* substrate-free ultrathin film of anatase-type TiO₂ (parent space group I41/amd, (101) orientation, 4 cation layers), (2×1) cell, 4 HF(ads)/39 Å² on each side: r2SCAN+rVV10 (remark: not checked against measurements; some molecules are loosely bound and turn easily; sensitive to the arrangement of H) mean Bader charge on O atoms coordinated by 2 cations on the lower-vacuum-level face -1.12 e, average M–O_3c bond length at the lower-vacuum-level surface 1.95 Å, mean Bader charge on O atoms coordinated by 3 cations on the lower-vacuum-level face -1.18 e, mean Bader charge of OH3 bound to no cations (at the face with the lower vacuum level) 0.81 e